DFT results

HfMo2N3 [P6_322], (10-10) facet, 4.3 Å film; HSE (remark: doubtful: it includes the strain energy of another functional's geometry); surface energy: 2.61 J/m²
HfTa2MoC3 [R3m], (11-20) facet, 7.8 Å film; r²SCAN+SOC; density of states within about 0.2 eV of the Fermi level: 0.537 states/eV per atom
Hf2Pt2S3Se5, neutral vacant Se site (VSe) (site 3 of 3) in a sheet, 36-atom cell; r²SCAN (remark: doubtful); ionization potential: 5.82 eV
WTiO4 [P2_12_12], (100) facet, 9.3 Å film; MACE-MPA-0 (machine-learned potential); surface energy: 1.08 J/m²
tantalum dioxide fluoride (TaO2F) [Imma], substitutional Nb impurity at the Ta site (NbTa), 1 in 8; HSE; substitution energy: 0.71 eV
ZrMoSi [Pnma], (010) facet, 3.5 Å film; HSE (remark: doubtful: it includes the strain energy of another functional's geometry); surface energy: 2.48 J/m²
alpha-copper indium selenide, substitutional Re impurity at the In site (ReIn), 1 in 8; r²SCAN; calculated gap between filled and empty levels: 0.000 eV
Ru4RhPt3 [P4mm], (110) facet, 3.8 Å film; r²SCAN; density of states within about 0.2 eV of the Fermi level: 1.500 states/eV per atom
Sc3In3Ga2N8 [Cm], neutral vacant Ga site (VGa) (5-fold site), 48-atom cell, from the pure elements; GGA-PBEsol (remark: doubtful); defect formation energy: 4.22 eV
Zr2AlC [R-3m], (11-20) surface, 8.2 Å film; GGA-PBEsol; density of states within about 0.2 eV of the Fermi level: 0.732 states/eV per atom
KNa2PO3S [Cm], substitutional Cl impurity at the S site (ClS), 1 in 4; HSE; substitution energy: 0.95 eV
TiRu3O8 [P2/m], neutral O vacancy (site 1 of 4), 48-atom cell; r²SCAN; mean outward shift of the defect site's first shell of neighbours: 0.096 Å; largest shift of a host atom: 0.239 Å
LaZr2Ga2 [I4/mmm], neutral Ga-on-La antisite (GaLa), 25-atom cell; HSEsol; density of states within about 0.4 eV of the Fermi level: 0.871 states/eV per atom
K2NaAg3C6N6 [P-31m], substitutional Si impurity at the C site (SiC), 1 in 12; GGA-PBEsol; substitution energy: 1.30 eV
Na2SVO4F3 [P-1], neutral vanadium-on-S antisite, 44-atom cell; r²SCAN; mean outward shift of the defect site's first shell of neighbours: 0.227 Å; largest shift of a host atom: 0.266 Å
HfTa5C6 [C2/m], substitutional Ti impurity at the Ta site (TiTa) (site 3 of 3), 1 in 15; SevenNet-l3i5 (machine-learned potential); substitution energy: -0.86 eV